Calculated properties

Crystal & Symmetry & System & Theory & Calculated band gap [eV] \\
\hline
monoclinic Lu$_4$W$_3$Mo$_3$O$_{24}$ & C2 & - & DD-RSH-CAM with spin-orbit coupling & 6.01 \\
Rb2MgMnH6 & P-3m1 & - & r²SCAN & 0.99 \\
rhombohedral LiThAsTe & R3m & - & HSE06 & 1.61 \\
CaPb(CN2)2 & R-3m & - & r2SCAN+rVV10 & 2.55 \\
tetragonal LiScO$_2$ (lithium scandate) & I4$_1$/amd & - & HSE06 & 5.74 \\
orthorhombic Li$_4$Cu$_2$S$_3$ & Fmmm & - & HSE06 & 2.57 \\
Na2VTeO6 & Ima2 & - & HSE06 & 3.13 \\
monoclinic CuHg$_2$AsSe$_4$ & Cm & - & r2SCAN+rVV10 & 0.85 \\
rhombohedral FeAl$_3$O$_6$ & R32 & - & r2SCAN+U & 2.37 \\
trigonal Rb$_3$LaF$_6$ & P$\bar{3}$m1 & - & r²SCAN & 6.14 \\
cubic lanthanum oxyfluoride & F$\bar{4}$3m & - & HSE06 & 4.60 \\
monoclinic LiCuO$_2$ & C2/m & without spin polarization & r²SCAN & 0.74 \\